Computed values

- K2MgSnSe4 (I-42m): r²SCAN+rVV10 basal-plane hole effective mass 0.81 m_0, m_h* along c 1.7 m_0
- CsAc(SeO4)2 (P-3): r2SCAN basal-plane hole effective mass 5.1 m_0, m_h* along c 3.7 m_0
- Rb3Re2OBr10 (I4/mmm): r²SCAN+rVV10 basal-plane hole effective mass 13 m_0, m_h* along c 6.8 m_0
- Ra3Y2MoO9 (P-3m1): r2SCAN basal-plane hole effective mass 2.5 m_0, m_h* along c 14 m_0
- KNa2ZrF8 (P2/m): r2SCAN hole effective mass along [100] 11 m_0
- KCeCu2Cl8 (P-1): r²SCAN+U hole effective mass along [100] 2.9 m_0, hole mass 9° off the c-axis 25 m_0
- KNbSiO5 (C2/c): r2SCAN hole effective mass at 18° from the normal to the bc plane 2.2 m_0, hole mass 18° off the c-axis 5.3 m_0, m_h* along b 7.0 m_0
- MnSb2Se4 (C2/m): r²SCAN+rVV10 m_h* along b 0.47 m_0, effective mass of holes at 18° to the a-axis 1.3 m_0, hole effective mass at 18° from the c* axis 6.4 m_0
- HfTeS4 (P2/m): r²SCAN+rVV10 hole effective mass at 5° from the normal to the bc plane 0.13 m_0, m_h* along b 0.95 m_0, hole mass 5° off the c-axis 1.5 m_0
- Co3CrO8 (C2/m): r²SCAN+U+rVV10 hole eff. mass (27° from [101]) 1.3 m_0, m_h* along b 2.5 m_0, hole eff. mass (8° from [10−1]) 8.9 m_0
- ordered Cs0.5Rb0.5TlCl2 (P2/m): r²SCAN+rVV10 m_h* along b 1.9 m_0, hole eff. mass (4° from [101]) 1.9 m_0, hole eff. mass (3° from [10−1]) 2.4 m_0
- LaBO3 (R3m): r2SCAN basal-plane hole effective mass 1.0 m_0, m_h* along c 4.0 m_0